Simulation summary

LC-ωPBE-D3(BJ)/SMD//B3LYP-D4 predicts that the HF2⁻-induced splitting of the Si–N bond of the water-solvated silicon nitride cluster Si(NH2)2(OH)-NHSiH3 (4 further explicit waters, etchant at 1 mol/L, associative path) (remark: this method missed its lab check; the change with temperature is unreliable; probably overstates the barrier, as another protonated group would leave first; ωB97M-V's Si-N barriers are far below those from measured etch rates) has a log10 of the per-bond transition state theory rate in s⁻¹ at 80 °C in 1 M etchant of 2.8.
PBE0-D3(BJ)/SMD//B3LYP-D4 predicts that the Ge-Ge bond oxidation of GeH2(OH)-GeH3 (germanium cluster model) by H2O2 with HF in aqueous solution (3 further explicit waters, etchant at 1 mol/L, its parts already together, multistep oxidation) (remark: this method missed its lab check; the change with temperature is unreliable; ωB97M-V's barriers for Ge and SiGe are far above those from measured etch rates) has a per-bond log10 TST rate (rate in s⁻¹) for 1 M preassociated etchant at T = 80 °C of -4.6.
ωB97M-V/C-PCM//B3LYP-D4 predicts that neutral Ga–N bond hydrolysis in GaF2(H2O)–NHGa(OH)2(H2O) (GaN cluster model) in water (3 further explicit waters, in pure water, hydrolysis) (remark: this method missed its lab check; the change with temperature is unreliable; the metal has fewer neighbors than in many solids, so may react far more easily than its film; the metal may hold too few waters; ωB97M-V's barriers on metals are below measured ones; forms with a further bridge, which can be much lower, were left out) has a common logarithm of the transition-state theory (TST) rate per bond per second in pure water at 80 °C of 6.5 and a common logarithm of the transition-state theory (TST) rate per bond per second in pure water at 160 °C of 6.0.
r2SCAN-D4/SMD//B3LYP-D4 gives the hydrolytic breaking of the Si-Si bond by aqueous acid (H3O⁺) in silicon modeled as the cluster SiH2F-SiH3 (3 further explicit waters, etchant at 1 mol/L, associative path) (remark: this method missed its lab check; the change with temperature is unreliable; probably too high, as the hydronium must stay beside the bond) a log10 of the per-bond transition state theory rate in s⁻¹ at 80 °C in 1 M etchant of -10.1 and a log10 of the per-bond transition state theory rate in s⁻¹ at 160 °C in 1 M etchant of -7.7.
ωB97M-V/C-PCM//B3LYP-D4 predicts that the Si-C bond of Si(OH)3-CF3 cleaved by water in aqueous solution (a cluster model of an as-made or plasma-treated low-k film) (3 further explicit waters, in pure water, associative path) (remark: this method missed its lab check; the change with temperature is unreliable) has a common logarithm of the transition-state theory (TST) rate per bond per second in pure water at 80 °C of -3.5 and a common logarithm of the transition-state theory (TST) rate per bond per second in pure water at 160 °C of -2.3.
PBE0-D3(BJ)/SMD//B3LYP-D4 predicts that Si-Si scission by F⁻(aq) (Si model cluster: SiH2(SiH3)-SiH3) (no further explicit waters, etchant at 1 mol/L, associative path) (remark: this method missed its lab check; the change with temperature is unreliable; rough, as its top isn't a saddle; with so few waters the barrier may be far off) has a log10 of the per-bond transition state theory rate in s⁻¹ at 80 °C in 1 M etchant of 3.7.
PBE0-D3(BJ)/SMD//B3LYP-D4 predicts that HF2⁻-induced splitting of ScF2(H2O)-NHSc(OH)2(H2O) (ScN model cluster) at its Sc–N bond under aqueous conditions (3 further explicit waters, etchant at 1 mol/L, a path on which the metal first binds the new group) (remark: this method missed its lab check; the change with temperature is unreliable; the metal has fewer neighbors than in many solids, so may react far more easily than its film; the metal may hold too few waters; ωB97M-V's barriers on metals are below measured ones; forms with a further bridge, which can be much lower, were left out) has a log10 of the per-bond transition state theory rate in s⁻¹ at 80 °C in 1 M etchant of 7.4.
ωB97M-V/C-PCM//B3LYP-D4 gives the aqueous cleavage of the W-O bond of WO2(OH)-OWO2OH (a cluster model of WO3) by H3PO4 (3 further explicit waters, etchant at 1 mol/L, a path on which the metal first binds the new group) (remark: this method missed its lab check; the metal has fewer neighbors than in many solids, so may react far more easily than its film; the metal may hold too few waters; ωB97M-V's barriers on metals are below measured ones; forms with a further bridge, which can be much lower, were left out) a log10 of the per-bond transition state theory rate in s⁻¹ at 25 °C in 1 M etchant of 0.2.
r2SCAN-D4/SMD//B3LYP-D4 predicts that OH⁻-induced splitting of TaO(OH)2-OTaO(OH)2 (Ta2O5 model cluster) at its Ta–O bond under aqueous conditions (2 further explicit waters, etchant at 1 mol/L, hydrolysis) (remark: this method missed its lab check; the change with temperature is unreliable; rough, as its top isn't a saddle; the metal has fewer neighbors than in many solids, so may react far more easily than its film; the metal may hold too few waters; ωB97M-V's barriers on metals are below measured ones; forms with a further bridge, which can be much lower, were left out) has a log10 of the per-bond transition state theory rate in s⁻¹ at 80 °C in 1 M etchant of 6.2.
r2SCAN-D4/SMD//B3LYP-D4 gives the aqueous oxidation of the Si-Si bond of Si(OH)3-SiH2OH (a cluster model of silicon) by H2O2 (3 further explicit waters, etchant at 1 mol/L, multistep oxidation) (remark: this method missed its lab check; the change with temperature is unreliable) a log10 of the per-bond transition state theory rate in s⁻¹ at 80 °C in 1 M etchant of 2.5.
ωB97M-V/C-PCM//B3LYP-D4 predicts that the reaction of the F⁻ anion with Sn(OH)3–OSn(OH)3 (model compound for SnO2) that cleaves the Sn–O linkage in water (4 further explicit waters, etchant at 1 mol/L, a path on which the metal first binds the new group) (remark: this method missed its lab check; the change with temperature is unreliable; the metal has fewer neighbors than in many solids, so may react far more easily than its film; the metal may hold too few waters; ωB97M-V's barriers on metals are below measured ones; forms with a further bridge, which can be much lower, were left out) has a log10 of the per-bond transition state theory rate in s⁻¹ at 80 °C in 1 M etchant of 6.0.
r2SCAN-D4/SMD//B3LYP-D4 predicts that Al-O bond breaking by H3PO4(aq) in Al2O3 modeled as an AlF2(H2O)-OAl(OH)2(H2O) cluster (3 further explicit waters, etchant at 1 mol/L, a path on which the metal first binds the new group) (remark: this method missed its lab check; the change with temperature is unreliable; the metal has fewer neighbors than in many solids, so may react far more easily than its film; the metal may hold too few waters; ωB97M-V's barriers on metals are below measured ones; forms with a further bridge, which can be much lower, were left out) has a log10 of the per-bond transition state theory rate in s⁻¹ at 80 °C in 1 M etchant of 7.1 and a log10 of the per-bond transition state theory rate in s⁻¹ at 160 °C in 1 M etchant of 8.2.
PBE0-D3(BJ)/SMD//B3LYP-D4 gives bond-breaking attack by aqueous F⁻ on the Si–O bond of the Al-silicate model cluster SiF3–OAl(OH)2(H2O) (3 further explicit waters, etchant at 1 mol/L, associative path) (remark: this method missed its lab check; the change with temperature is unreliable; the metal has fewer neighbors than in many solids, so may react far more easily than its film; the metal may hold too few waters; forms with a further bridge, which can be much lower, were left out) a log10 of the per-bond transition state theory rate in s⁻¹ at 80 °C in 1 M etchant of 8.0.
DLPNO-CCSD(T)/CBS//B3LYP-D4 plus ωB97M-V/SMD solvation gives Si–H bond breaking in the silicon cluster model SiH2(SiH3)–H by the F⁻ anion and NH4⁺ cation in aqueous solution (3 further explicit waters, etchant at 1 mol/L, its parts already together, associative path) (remark: this method missed its lab check; the change with temperature is unreliable) a per-bond log10 TST rate (rate in s⁻¹) for 1 M preassociated etchant at T = 80 °C of -2.9.
ωB97M-V/C-PCM//B3LYP-D4 gives the aqueous cleavage of the B-O bond of B(OH)F-OSi(OH)3 (a cluster model of borosilicate glass) by HO2⁻ (keeping its O-O bond) (3 further explicit waters, etchant at 1 mol/L, associative path) (remark: this method missed its lab check; the change with temperature is unreliable) a log10 of the per-bond transition state theory rate in s⁻¹ at 80 °C in 1 M etchant of 0.4.
ωB97M-V/C-PCM//B3LYP-D4 predicts that the reaction of the F⁻ anion with Si(OSiH3)F2–OSiH3 (model compound for SiO2) that cleaves the Si–O linkage in water (1 further explicit water, etchant at 1 mol/L, associative path) (remark: this method missed its lab check; the change with temperature is unreliable; with so few waters the barrier may be far off) has a log10 of the per-bond transition state theory rate in s⁻¹ at 80 °C in 1 M etchant of 0.4.
r2SCAN-D4/SMD//B3LYP-D4 gives Si-O bond breaking by H3PO4(aq) in SiO2 modeled as a Si(OH)F2-OSiH3 cluster (6 further explicit waters, etchant at 1 mol/L, associative path) (remark: this method missed its lab check; the change with temperature is unreliable) a log10 of the per-bond transition state theory rate in s⁻¹ at 80 °C in 1 M etchant of 3.9 and a log10 of the per-bond transition state theory rate in s⁻¹ at 160 °C in 1 M etchant of 3.6.
ωB97M-V/C-PCM//B3LYP-D4 predicts that the aqueous cleavage of the Si-N bond of Si(CH3)3-NHSiH3 (a cluster model of SiCN) by H2F3⁻ (3 further explicit waters, etchant at 1 mol/L, direct path with no adduct) (remark: this method missed its lab check; the change with temperature is unreliable; ωB97M-V's Si-N barriers are far below those from measured etch rates) has a log10 of the per-bond transition state theory rate in s⁻¹ at 80 °C in 1 M etchant of 0.3.
r2SCAN-D4/SMD//B3LYP-D4 predicts that NH3-assisted hydrolysis of the Ge–Si bond in the SiGe cluster model GeH(OH)2-SiH3 in aqueous solution (3 further explicit waters, etchant at 1 mol/L, associative path) (remark: this method missed its lab check; the change with temperature is unreliable; ωB97M-V's barriers for Ge and SiGe are far above those from measured etch rates) has a log10 of the per-bond transition state theory rate in s⁻¹ at 80 °C in 1 M etchant of -5.5.
ωB97M-V/C-PCM//B3LYP-D4 gives Si–O bond cleavage by aqueous F⁻ in the low-k organosilicate cluster model Si(OSiH3)(CH3)2-OSiH3 (3 further explicit waters, etchant at 1 mol/L, associative path) (remark: this method missed its lab check; the change with temperature is unreliable) a log10 of the per-bond transition state theory rate in s⁻¹ at 80 °C in 1 M etchant of -0.9.
DLPNO-CCSD(T)/CBS//B3LYP-D4 plus ωB97M-V/SMD solvation predicts that the aqueous cleavage of the Si-C bond of SiF3-CH2NH2 (a cluster model of a low-k film, as made or after a plasma) by OH⁻ (3 further explicit waters, etchant at 1 mol/L, associative path) (remark: this method missed its lab check; the change with temperature is unreliable) has a log10 of the per-bond transition state theory rate in s⁻¹ at 80 °C in 1 M etchant of -4.2.
LC-ωPBE-D3(BJ)/SMD//B3LYP-D4 predicts that the Si(NH2)3-H cluster modelling H-rich nitride or polysilazane, with its Si-H bond oxidized by H2O2 in aqueous solution (3 further explicit waters, etchant at 1 mol/L, multistep oxidation) (remark: this method missed its lab check; the change with temperature is unreliable; probably overstates the barrier, as another protonated group would leave first) has a log10 of the per-bond transition state theory rate in s⁻¹ at 80 °C in 1 M etchant of 0.9.
r2SCAN-D4/SMD//B3LYP-D4 predicts that the aqueous cleavage of the Si-N bond of Si(CH3)(OH)2-NHSiH3 (a cluster model of SiCN) by H2F3⁻ (3 further explicit waters, etchant at 1 mol/L, associative path) (remark: this method missed its lab check; the change with temperature is unreliable; ωB97M-V's Si-N barriers are far below those from measured etch rates) has a log10 of the per-bond transition state theory rate in s⁻¹ at 80 °C in 1 M etchant of 3.8.
LC-ωPBE-D3(BJ)/SMD//B3LYP-D4 predicts that the aqueous oxidation of the Si-Si bond of Si(OH)3-Si(SiH3)(GeH3)2 (a cluster model of SiGe) by peracetic acid (3 further explicit waters, etchant at 1 mol/L, multistep oxidation) (remark: this method missed its lab check; the change with temperature is unreliable) has a log10 of the per-bond transition state theory rate in s⁻¹ at 80 °C in 1 M etchant of -1.5.